Calculated properties

a free-standing (111) film of 5 cation layers cut from monoclinic (P21/c) Hf0.5Zr0.5O2, Hf and Zr in alternate planes, with 4 × (O replaced by 2 F) on each face per 49 Å² cell; one-shot HSE06 on r2SCAN+rVV10 orbitals and geometries (remark: not checked against measurements); surface energy (mean of both faces, relative to the crystal and free HF and H2O at 0 K): -0.71 J/m2; energy relative to the bulk monoclinic (P21/c) phase and free HF and H2O at 0 K: -217.6 meV per cation; energy change from the bare film (per O replaced by 2 F, taking up HF and giving off H2O, negative if favorable): -1.533 eV; change in ionisation energy from the bare film (from the bulk band edge, mean of both faces): 2.49 eV
clean Si(100)-p(2×2) surface with asymmetric dimers, C atom (bonded to H, N and 2 C; one of 2 alike) of intact adsorbed SiH3(NiPr2), coverage 0.85 × 10¹⁴ cm⁻²; PBEsol ΔSCF on r2SCAN+rVV10 geometries (remark: not checked against measurements; at best metastable, as a reacted form is lower); core-level C 1s binding-energy shift (relative to C bonded to H, N and 2 C in gaseous SiH3(NiPr2)): -0.32 eV
monoclinic zirconium oxide, point defect Ca(Zr); DD-RSH-CAM (remark: this charge state isn't settled); distance from the Ca atom to its nearest neighbour, O (charge -2): 2.21 Å; displacement of the Ca atom from the lattice site (charge -2): 0.07 Å
amorphous In-Ga mixed oxide with a molar In-to-Ga ratio of 1:2, Ga atom (bonded to 4 O; 3.20 Å from the defect) at interstitial H (charge -1; as H on metal; nearest metals Ga at 1.5 Å, In at 3.0 Å, In at 3.0 Å, Ga at 3.1 Å and Ga at 3.2 Å); r²SCAN (remark: not checked against measurements; a learned potential made the glass; usually not the lowest form at this charge; without the cell's charged background, about 0.2 eV higher per unit of positive charge; with the core hole its sign may differ); initial-state Ga 1s binding-energy shift (relative to its element's mean in the defect-free film): 0.26 eV; initial-state Ga 1s binding-energy shift (relative to the same atom without the defect): 0.01 eV
HfCl4 adsorbed on the clean anatase TiO2(001) surface, non-dissociative adsorption, θ = 0.78 nm⁻²; r2SCAN+rVV10 (remark: the real surface's reconstruction is left out; a bond of the surface opens); net Bader charge on the adsorbate: 0.04 e; vacuum level shift on adsorption: 1.26 eV
planar-constrained hexagonal h-GaN with 8.33% of the cations replaced by B, wz (0001) in-plane lattice, ε_∥ = +1%, 1 SQS, Ga44B4N48; LDA (remark: the same calculation in HSE06 missed its lab check); computed band gap (counting any defect levels): 2.34 eV
tetragonal strontium titanium oxide (I4/mcm), point defect V(Ti), charge -1, spin 1/2, about C1 symmetry, nucleus: O with 1 O at 1.32 Å, 1 Ti at 2.39 Å and 4 Sr at 2.74 to 2.84 Å, 1.32 Å from the atom with the most spin; DD-PBE0 on HSE06 geometries (remark: this charge is never the stable one; the state is in doubt; some of the distortion may be the host's own; the sign means little, as η is near 1); quadrupole coupling eQVzz/h of ¹⁷O: 14.5 MHz
bare TiN(100) slab, reaction Ru(dmbd)(CO)3 → Ru(dmbd)(CO)2* + CO* (Ru(dmbd)(CO)3 = tricarbonyl(2,3-dimethylbutadiene)ruthenium) at a full inhibitor layer of ethanol (bound by EtOH → C2H5O* + ½ H2; 6.7 per nm²), less one molecule per cell,, 1.78 nm² supercell, gas pressure 10 Pa; transition-state theory on r2SCAN+rVV10 (remark: not checked against measurements; its electronic state is in doubt; with estimated vibrations); Arrhenius activation energy of the reaction from the adsorbed state (250 °C): 1.72 eV; log10 of the prefactor of the reaction from the adsorbed state in s⁻¹ (250 °C): 11.8; log10 of the rate constant of the reaction from the adsorbed state in s⁻¹ (250 °C): -4.8; log10 of the forward rate per site in s⁻¹, ignoring the reverse reaction (250 °C): -14.1